Computed values

r²SCAN run on BeIr₂O₄ [Pnma, no. 62], (011) facet (remark: may be polar) finished: surface energy = 2.02 J/m²
r²SCAN run on MnNi₁₂Ga₂Sb [I4/mmm, no. 139], (101) facet finished: surface energy = 2.01 J/m²